Computed values

monoclinic HMn2Y [C2/m, No. 12] | r²SCAN | bulk modulus: 56 GPa